Simulation summary

DFT-PBEsol run on Be-doped Σ3 (112)[11̄0] symmetric tilt grain boundary in bcc Mo, 0.73 nm² per solute atom (remark: only its sign in r2SCAN was checked against measurements) finished: Rice-Wang change in the work of separation per solute atom (negative if embrittling) (solute at its most stable site on either fracture surface) = -0.79 eV
DFT-r2SCAN run on F solute at the Σ7(321)[1̄11] STGB of fcc Cu, 0.96 nm² per solute atom (remark: only its sign was checked against measurements) finished: Rice-Wang change in the work of separation per solute atom (negative if embrittling) (solute left where the cleavage finds it) = -1.62 eV, change in the work of separation per area (solute left where the cleavage finds it) = -0.27 J/m²